DFT results

When Mn3InN in Pm-3m is calculated with HSE, the maximum spin magnetic moment on a single atom is 3.291 Bohr magnetons.
When CSi3 in P3m1 (+0.5% uniaxial strain along [0001]) is calculated with Tersoff (force field), the total energy per atom referenced to zero strain is 0.317 meV atom⁻¹ and the applied uniaxial stress (σ > 0 for tension) is 1.419 GPa.
When CdGePb2O4 in I4mm is calculated with r2SCAN+rVV10, the me* is 1.66 m0.
We ran PBE+U on RbV3F10 in Pmma and found that its mean atomic volume is 13.7 Å3/atom.
When wurtzite GaN in P63mc (at 3 GPa) is calculated with GW (G0W0 from PBE), the calculated E_gap is 2.97 eV. Measurements on GaN (wurtzite, P63mc) at ambient pressure find a band gap of 3.39 eV (298 K).
We ran rev-vdW-DF2 on SnGeSeTe in Pmn21 and found that its unit cell dimension a is 4.154 Å, its b lattice parameter is 11.42 Å, its c-axis length is 4.713 Å, its ρ_calc is 5.909 g cm⁻³, its mean distance to the closest neighbouring atom is 2.774 Å and its shortest Sn nearest-neighbour distance is 2.964 Å.
We ran r²SCAN on Ti3NbAl2C2 in P3m1 and found that its D(E) averaged from about 0.4 eV below to about 0.4 eV above EF is 0.329 states/eV per atom.
When YScAlN3 in P3m1 (-0.8% uniaxial strain along [1-100]) is calculated with GGA-PBE, the mean strain normal to the load axis is 0.222 %.
When theta-aluminum oxide (+1% biaxial strain in the (001) plane) is calculated with PET-OMAD-S+D3(BJ) (machine-learned potential), the total energy per atom referenced to zero strain is 2.133 meV atom⁻¹ and the ⟨σ∥⟩ (tension positive) is 3.728 GPa.
We ran r²SCAN on Au3AsS3 in R3m and found that its lowest ω_opt(Γ) (< 0 if imaginary) is -80.85 cm-1.
We ran SevenNet-l3i5 (machine-learned potential) on TiNbN2 in Pmm2 (remark: without LO-TO splitting) and found that its highest Γ-point phonon frequency is 509 cm-1.
When BST50 (BaSrTi2O6) in Fm-3m is calculated with GGA-PBE, the mean atomic volume is 12.7 Å3/atom.
We ran GW (G0W0 from PBE) on zincblende SiGe (+1.6% biaxial strain in the (110) plane) and found that its calculated lowest direct bandgap is 2.118 eV.
When ZrTi3O8 in C222 (+1.5% uniaxial strain along [010], other dimensions held) is calculated with GFN1-xTB (tight binding) (remark: doubtful), the me* is 1.30 m0.
When lithium indium selenide (LiInSe2) in P-4m2 is calculated with rSCAN, the calculated E_gap is 1.65 eV. Experimentally, LiInSe2 (Pna21) has a band gap of 2.85 eV.
We ran GGA-PBEsol on hcp cobalt (at 15 GPa) (remark: without LO-TO splitting) and found that its highest Γ-point phonon frequency is 315 cm-1.
We ran GGA-PBE on W3MoO12 in P4mm (remark: doubtful) and found that its me* is 0.23 m0.
When HfMoN2 in P-3m1 is calculated with GGA-PBE, the average Fermi velocity is 3.648 10⁵ m/s.
When Al3N2As in P3m1 is calculated with GGA-PBE, the D(E) averaged from about 0.2 eV below to about 0.2 eV above EF is 0.185 states/eV per atom, the direction-averaged ωp is 4.187 eV, the unscreened plasma energy in the basal plane is 4.490 eV, the ωp ∥ c is 3.504 eV, the product of resistivity and electron mean free path, averaged over directions is 20.00 10⁻¹⁶ Ω m² and the (ρλ)_ab is 17.87 10⁻¹⁶ Ω m².
When Pd3Ge in Pm-3m is calculated with GGA-PBE (remark: doubtful), the D(E) averaged from about 0.2 eV below to about 0.2 eV above EF is 0.278 states/eV per atom.
We ran r²SCAN on BaLiAgGeSe4 in I-4 (+3% uniaxial strain along [001], other dimensions held) and found that its lowest ω_opt(Γ) (< 0 if imaginary) is 36.58 cm-1.
When BaFe2PAs in I4mm (+3.6% uniaxial strain along [110], other dimensions held) is calculated with LAK, the D(E) averaged from about 0.2 eV below to about 0.2 eV above EF is 0.571 states/eV per atom.
When HgZnCrO4 in P4322 is calculated with PBE+U, the calculated k-mesh bandgap (can be wider than the actual bandgap, values under 0.1 eV given as 0) is 0.46 eV.
We ran GGA-PBEsol on Ti2CSn MAX phase in P63/mmc and found that its formation energy from the elements is -0.83 eV/atom.